| Compound | Space group | System | Functional | Result | measured |
|---|---|---|---|---|---|
| BaB2O3F2 | P21 | - | PBE | theoretical E<sub>gap</sub> 6.8 eV | - |
| triclinic K<sub>4</sub>PbO<sub>4</sub> | P-1 | - | r2SCAN | O<sub>2</sub> release energy 3.45 eV per molecule; weight fraction released as O<sub>2</sub> in the first step 3.7 % | - |
| orthorhombic VO(OH) | Pmn2<sub>1</sub> | - | r2SCAN | maximum local magnetic moment 1.54 μ_B; μ<sub>0M</sub> 0.71 T; absolute DOS spin polarization at E<sub>F</sub> 100 %; min(E<sub>non</sub>-FM) − E<sub>FM</sub> 19 meV per magnetic atom | - |
| tetragonal PbSnF<sub>4</sub> | P4/mmm | - | HSE06 | theoretical E<sub>g</sub>^dir 4.51 eV | PbSnF4 (fluorite, Fm-3m): band gap = 3.5 eV (quenched to room temperature) |
| orthorhombic WOsSi | Pnma | - | r2SCAN | atomic volume 14 Å³ per atom | - |
| orthorhombic MnRhAs | Pnma | - | r2SCAN | net spin moment 1.3 μB/atom | - |
| CaSiN2 | Pna21 | - | HSE06 | theoretical E<sub>g</sub>^dir 4.89 eV | CaSiN2 (orthorhombic, Pbca): optical gap = 4.16 eV (powder, diffuse reflection spectrum) |
| MnPdF4 | Pmn21 | - | r2SCAN+U fit to orders, Monte Carlo | Néel point from a spin-model fit to magnetic orders 215 K | - |
| triclinic Mn(BF<sub>4</sub>)F<sub>2</sub> | P-1 | - | r2SCAN+U+rVV10 | theoretical E<sub>g</sub>^dir 1.56 eV | - |
| orthorhombic ThMnNi<sub>4</sub> | Pmma | - | r2SCAN | net spin moment 0.8 μB/atom | - |
| triclinic MgSO<sub>3</sub>·5H<sub>2</sub>O | P1 | non-spin-polarized | r2SCAN+rVV10 | theoretical E<sub>gap</sub> 5.0 eV | - |
| double perovskite Ca<sub>2</sub>ScOsO<sub>6</sub> | - | - | r2SCAN | μ_0M of the weak FM component 7.2 mT | - |
| rhombohedral ordered GeTe<sub>0.5</sub>S<sub>0.5</sub> | R3m | - | PBE | mass density 5.15 g cm⁻³; E<sub>hull</sub> (compound itself excluded from the hull) 55 meV/atom; crystal binding energy relative to isolated atoms 3.36 eV/atom | - |
| monoclinic NaNO<sub>3</sub> | C2/c | - | r2SCAN | E<sub>f</sub> -1.0 eV/atom | NaNO3 (R-3c): formation enthalpy = -467.9 kJ/mol (298 K) |
| rhombohedral Ba<sub>2</sub>PbTeO<sub>6</sub> | R-3 | - | HSE06 | theoretical E<sub>g</sub>^dir 4.15 eV; mass density 7.24 g cm⁻³; E<sub>hull</sub> (compound itself excluded from the hull) -13 meV/atom | - |
| tetragonal TaPd | P4/nmm | - | PBE | theoretical E<sub>gap</sub> 0.0 eV | - |
| monoclinic Li<sub>5</sub>V<sub>3</sub>O<sub>8</sub> | C2/c | - | PBEsol+U, of the electrons alone, at long wavelengths | optical refractive index 2.538; optical anisotropy Δn 0.476 | - |
| rhombohedral CuZr<sub>2</sub>NbSe<sub>6</sub> | R-3 | - | r2SCAN+rVV10 | net spin moment 0.0 μB/atom | - |
| orthorhombic CuSiO<sub>3</sub> | Pmma | - | r2SCAN | mass density 3.98 g cm⁻³; E<sub>hull</sub> (compound itself excluded from the hull) 56 meV/atom; crystal binding energy relative to isolated atoms 5.48 eV/atom | - |
| orthorhombic RbNaHfF<sub>6</sub> | Cmcm | - | r2SCAN | E<sub>f</sub> -3.6 eV/atom | - |
| cubic GdHg<sub>2</sub>Cd | Fm-3m | - | r2SCAN | modulus of rigidity (G) 21 GPa; Young modulus 57 GPa | - |
| orthorhombic NaRhGeO<sub>4</sub> | Imma | - | r2SCAN | atomic volume 11 Å³ per atom | - |
| rhombohedral LuCu<sub>5</sub>S<sub>4</sub> | R3m | - | HSE06 | theoretical E<sub>gap</sub> 1.3 eV | - |
| ZnSiTe3 | C2/m | - | r2SCAN | net spin moment 0.0 μB/atom | - |
| monoclinic As<sub>2</sub>O<sub>5</sub> | C2/c | - | HSE06 | theoretical E<sub>gap</sub> 3.9 eV | - |
| orthorhombic Rb<sub>2</sub>GeO<sub>3</sub> | Cmc2<sub>1</sub> | - | r2SCAN+U | mass density 4.01 g cm⁻³ | - |
| orthorhombic SiHF<sub>3</sub> | Cmc2<sub>1</sub> | - | HSE06 | theoretical E<sub>gap</sub> 10.1 eV | - |
| orthorhombic Ba<sub>5</sub>(BO<sub>3</sub>)<sub>3</sub>Br | C222<sub>1</sub> | - | an optimally tuned hybrid with spin-orbit coupling | theoretical E<sub>gap</sub> 6.8 eV | - |
| tetragonal Pt<sub>2</sub>Si | - | - | PBE | modulus of rigidity (G) 68 GPa; Young modulus 183 GPa | - |
| rhombohedral CdMn<sub>3</sub>O<sub>4</sub> | R-3m | - | r2SCAN+U | maximum local magnetic moment 4.27 μ_B; μ<sub>0M</sub> 0.00 T; min(E<sub>non</sub>-FM) − E<sub>FM</sub> -52 meV per magnetic atom | - |
| cubic MgBe<sub>13</sub> | Fm-3c | - | r2SCAN+rVV10 | mass density 1.84 g cm⁻³; E<sub>hull</sub> (compound itself excluded from the hull) 2 meV/atom; crystal binding energy relative to isolated atoms 3.74 eV/atom; DOS(E<sub>F</sub>) 0.10 per eV per atom | density = 1.788 g/cm³ (X-ray density) |
| ZrBr2 | R3m | - | optB86b-vdW | net spin moment 0.0 μB/atom | - |